| crystal | case | theory | remark | energy of the solute at its most stable segregation site minus that on a substitutional site in bulk HfO<sub>2</sub> [eV] |
|---|---|---|---|---|
| La substitution for Hf at the (-111) twin boundary in m-HfO<sub>2</sub> | q = -1, 1 solute atom per 1.32 nm² | DD-PBE0 | not checked against measurements; no finite-size charge correction; the two grains differ in potential | -1.23 |